| Crystal | Space group | Method | Volume [Å³ per atom] |
|---|---|---|---|
| GaTl2Hf | Fmmm | r2SCAN meta-GGA | 22 |